| Compound | Symmetry | Case | Functional | Remark | Surface formation energy [J/m2] |
|---|---|---|---|---|---|
| Ba6Pd2Zn | P-31m | (11-20) surface, 15.7 Å film | r2SCAN | - | 0.47 |
| (11-20) MoTaN surface | No. 160 | 5.9 Å film | BEEF-vdW | doubtful: it includes the strain energy of another functional's geometry | 2.57 |
| (100) Ru2CaAs2 surface | No. 139 | 4.2 Å film | r2SCAN | - | 1.50 |
| (010) Al4AuPtBa2 surface | No. 38 | 4.3 Å film | r2SCAN | - | 1.10 |
| (10-10) SnInPt4Ba2 surface | No. 164 | 12.0 Å film | SevenNet-0 (machine-learned potential) | - | 0.92 |
| (010) CoAgF4 surface | No. 65 | 7.2 Å film | HSE06 | not the ground state | 0.12 |
| (10-10) Sn2RuLa6 surface | No. 189 | 21.8 Å film | r2SCAN+SOC | doubtful: it includes the strain energy of another functional's geometry | 0.88 |
| (110) Y2Mg3 surface | No. 123 | 5.3 Å film | HSEsol | doubtful: it includes the strain energy of another functional's geometry | 0.95 |